RhPdBi₄ (P4/mmm), cadmium at the bismuth position, 1 in 16 by PET-OMat-S (machine-learned potential) → substitution energy E_sub 0.3 eV
Hf₃Zr₅N₈ (R3̄m), tantalum at the zirconium position (site 3 of 3), 1 in 10 by r2SCAN → substitution energy E_sub 2.0 eV
SrP₄ (P1̄), potassium at the strontium position, 1 in 6 by r2SCAN+D3(BJ) → substitution energy E_sub 2.3 eV
Ba₂CuGa₃Ge₄ (C222), indium at the gallium position (4-fold site), 1 in 9 by r2SCAN → substitution energy E_sub 0.2 eV
Ti7Nb3Ga3Sb3 (P-62m), Pb substituting for Sb, 1 in 6 by PBEsol → substitution energy E_sub 1.3 eV
MgCd₅S₂Se₄ (R3), arsenic at the selenium position (next to 3 Cd and 1 Mg), 1 in 8 by vdW-DF2 (remark: doubtful: it includes the strain energy of another functional's geometry) → substitution energy E_sub 2.1 eV
SrAg₆Sn₂ (P4/mmm), copper at the silver position (14-fold site), 1 in 24 by r2SCAN+SOC (remark: doubtful: it includes the strain energy of another functional's geometry) → substitution energy E_sub 0.3 eV
In2AsSb (I-42d), S substituting for As, 1 in 8 by HSE06 (remark: doubtful: it includes the strain energy of another functional's geometry) → substitution energy E_sub 0.3 eV